First-principles data

Calculations on cubic GePtSn (F-43m, no. 216) with r²SCAN yield a reflectance dip wavelength of 620 nm and a reflectance at the dip of 52 %. Calculations on cubic NNa3O9P3V (P213, no. 198) with r²SCAN+U yield a bulk elastic modulus of 59 GPa.